{"formula": "diffusion of the pair of substitutional Sb and a vacancy on Si sites along the (101) twin boundary in MnP-type NiSi", "xc": "r²SCAN", "remark": "not checked against measurements", "segregation energy from the same defect in bulk NiSi (negative if bound) [eV]": -0.37}